Computed values

r2SCAN meta-GGA run on olivine-type Ca2SiS4 finished: electron self-trapping energy = 0.03 eV, depth of the self-trapped electron's level = 0.62 eV
HSE06 hybrid DFT run on NaAg3Ga20S32 (I-42m) finished: net magnetic moment = 0.00 μB/atom
HSE06 hybrid DFT run on monoclinic PdMgLa2O6 (P2_1/c, #14) finished: computed least direct gap = 3.47 eV
r2SCAN, against HSE06's band edges run on cubic Ga5Lu3O12 (Ia-3d, #230), point defect Ag_i finished: defect's donor level, below the conduction-band bottom = 0.72 eV, defect's acceptor level, above the valence-band top = 4.49 eV, defect's deepest level, from the nearer band edge = 1.32 eV
HSE06 hybrid DFT run on triclinic SrBa3Si8O8N8 (P1, #1) finished: computed least direct gap = 5.60 eV, computed band gap with spin-orbit coupling = 5.60 eV, density = 4.21 g/cm³, energy above competing phases = -2 meV/atom
r2SCAN+rVV10 run on monoclinic WIn15Se16S8 (Cm, #8) finished: net magnetic moment = 0.03 μB/atom
r2SCAN for the defects, against the other code's G0W0 band edges run on orthorhombic SnGeO4 (Cmmm, #65) finished: p-type doping limit above G0W0's valence-band top = 1.35 eV, n-type doping limit below G0W0's conduction-band bottom = -1.75 eV
r2SCAN meta-GGA run on orthorhombic PdNa2O2 (Immm, #71) finished: volume = 13.4 Å³/atom
r2SCAN meta-GGA run on rhombohedral Al9Ca5 (R-3m, #166) finished: net magnetic moment = 0.00 μB/atom
r2SCAN meta-GGA run on tetragonal Nb3Ta2 (I4/mmm, #139) finished: shear modulus = 43 GPa, Young's modulus = 121 GPa
r2SCAN meta-GGA run on (101)-oriented tetragonal Mo2ScO6 surface (P4_2/mnm, #136) finished: work function = 4.84 eV
an optimally tuned hybrid (PBE-based) run on wurtzite ZnO (P63mc) finished: tuned share of exact exchange at short range = 26.9 %, spread of the Wannier function that it's tuned on = 0.98 Å²